* isolated Mo adatom at the B-type step (triangular microfacet) on Cu(111): GGA-PBEsol (remark: the same calculation in r2SCAN+rVV10 missed its lab check on metal adatoms; the adatom is metastable, as it's lower once it enters or rearranges the surface) adsorption energy at the base of the step, with respect to an isolated atom (negative means binding) -3.891 eV